Computed values

With r2SCAN molecular dynamics, we obtain for the recoil ejection of AlF from the surface of fluorinated α-Al2O3(0001), with 15.3 bridging F per nm², then modified (O replaced by 2 F: 0.7 per nm²) (collective outward surface-normal recoil of 13.75 eV on AlF with its co-shared ligands, 2 Al-O, 3 Al-F and 1 F-Al substrate bonds, Al 3.50 Å below the highest atom, 1.37 nm² cell, 0 K, one trajectory, ejecta = kicked atoms and ligands that came along, less those that separated) (remark: may be off, as the trajectory didn't conserve energy well) a magnetic moment within the departing fragment's atomic spheres (at 81.6 fs) of 0.00 μB, a magnetic moment within the departing fragment's atomic spheres (at 102.02 fs) of 0.00 μB, a magnetic moment within the departing fragment's atomic spheres (at 131.64 fs) of 0.00 μB, a magnetic moment within the departing fragment's atomic spheres (at 165.58 fs) of 0.00 μB and a magnetic moment within the departing fragment's atomic spheres (at 365.52 fs) of 0.00 μB. With r2SCAN molecular dynamics, we obtain for the recoil ejection of InF from the surface of reconstructed amorphous InGaZnO₄ with OH, then OH replaced by F at 3.4 per nm² (InF given 8.959 eV along the outward surface normal as one unit, bound by 4 In-O and 1 In-F bonds, In 1.99 Å beneath the top atom, 1.16 nm² cell, T = 0 K, one MD run, leaving fragment counted as the kicked atoms and any ligands that stayed on them, without those that detached) (remark: may be off, as the trajectory didn't conserve energy well; a learned potential made the glass) a magnetic moment within the departing fragment's atomic spheres (at 193.3 fs) of 0.00 μB, a magnetic moment within the departing fragment's atomic spheres (at 269.8 fs) of 0.00 μB, a magnetic moment within the departing fragment's atomic spheres (at 335.8 fs) of 0.00 μB, a magnetic moment within the departing fragment's atomic spheres (at 421.3 fs) of 0.00 μB and a magnetic moment within the departing fragment's atomic spheres (at 497.8 fs) of 0.00 μB. Calculations on the recoil ejection of SiI from the surface of Si(100)-(2×1):H surface (one H per dimer atom) after substitution of I for H at 6.8 sites/nm² (kick along the outward normal to the group SiI as a whole, which has 3 Si-Si bonds to the surface and whose Si lies 2.45 Å below the highest atom, 1.18 nm² cell at 0 K, one trajectory after a recoil of 27.43 eV, the departing fragment being the kicked atoms with any ligands that hung on them, less any that have broken away) with r2SCAN molecular dynamics yield a magnetic moment within the departing fragment's atomic spheres (at 67.3 fs) of 0.16 μB, a magnetic moment within the departing fragment's atomic spheres (at 77.73 fs) of 0.11 μB, a magnetic moment within the departing fragment's atomic spheres (at 88.36 fs) of 0.08 μB, a magnetic moment within the departing fragment's atomic spheres (at 134.21 fs) of 0.50 μB and a magnetic moment within the departing fragment's atomic spheres (at 147.35 fs) of 0.51 μB. With r2SCAN molecular dynamics, we obtain for the recoil ejection of SO from the surface of monolayer of MoS2, then modified (S replaced by 2 O: 2.9 per nm²) (kick along the outward normal to the group SO as a whole, which has 2 S-O bonds to the surface and whose S lies 0.87 Å below the highest atom, 1.40 nm² cell at 0 K, one trajectory after a recoil of 2.449 eV, the departing fragment being the kicked atoms with any ligands that hung on them, less any that have broken away) (remark: may be off, as the trajectory didn't conserve energy well) a magnetic moment within the departing fragment's atomic spheres (at 19.81 fs) of 0.00 μB, a magnetic moment within the departing fragment's atomic spheres (at 40.81 fs) of 0.01 μB, a magnetic moment within the departing fragment's atomic spheres (at 67.81 fs) of 0.00 μB, a magnetic moment within the departing fragment's atomic spheres (at 103.81 fs) of 0.01 μB, a magnetic moment within the departing fragment's atomic spheres (at 163.81 fs) of 0.00 μB and a magnetic moment within the departing fragment's atomic spheres (at 394.8 fs) of 0.00 μB. With r2SCAN molecular dynamics, we obtain for the recoil ejection of AlF from the surface of pristine Al(100) after an uptake of 3.1 F atoms nm⁻² (5.907 eV outward recoil normal to the surface applied to all of AlF including shared ligands, one trajectory, 7 Al-Al and 1 F-Al bonds to the surface, Al 3.82 Å below the highest atom, A = 1.27 nm², T = 0 K, fragment tracked as kicked atoms plus retained ligands, lost pieces excluded) a magnetic moment within the departing fragment's atomic spheres (at 155.12 fs) of 0.00 μB, a magnetic moment within the departing fragment's atomic spheres (at 194.35 fs) of 0.00 μB, a magnetic moment within the departing fragment's atomic spheres (at 249.92 fs) of 0.00 μB, a magnetic moment within the departing fragment's atomic spheres (at 312 fs) of 0.00 μB and a magnetic moment within the departing fragment's atomic spheres (at 347.32 fs) of 0.00 μB. With r2SCAN molecular dynamics, we obtain for the recoil ejection of HfF from the surface of initially bare monoclinic HfO2(-111), then modified (O replaced by 2 F: 0.8 per nm²) (kick along the outward normal to the group HfF as a whole with ligands that it shared with its neighbours, which has 5 Hf-O, 1 Hf-F and 1 F-Hf bonds to the surface and whose Hf lies 1.23 Å below the highest atom, 1.31 nm² cell at 0 K, one trajectory after a recoil of 19.28 eV, the departing fragment being the kicked atoms with any ligands that hung on them, less any that have broken away) (remark: may be off, as the trajectory didn't conserve energy well) a magnetic moment within the departing fragment's atomic spheres (at 13.57 fs) of 0.00 μB, a magnetic moment within the departing fragment's atomic spheres (at 24.88 fs) of 0.00 μB, a magnetic moment within the departing fragment's atomic spheres (at 39.9 fs) of 0.00 μB, a magnetic moment within the departing fragment's atomic spheres (at 56.87 fs) of 0.00 μB, a magnetic moment within the departing fragment's atomic spheres (at 79.72 fs) of 0.00 μB and a magnetic moment within the departing fragment's atomic spheres (at 109.13 fs) of 0.00 μB.